{"formula": "bare (0001)-oriented titanium surface", "case": "ordered monolayer of the phosphonic acid C12H27O3P (R-PO(OH)2 → RPO3H* + ½ H2, R = dodecyl), 3.37 molecules per nm², 1 per cell", "xc": "rev-vdW-DF2", "remark": "this kind of calculation missed its lab check; r2SCAN+rVV10's magnetism here may be an artefact; without spin, though the layer may be magnetic", "monolayer height, measured from the uncoated surface's highest atom to the molecules' highest atom with H omitted [Å]": 12.4}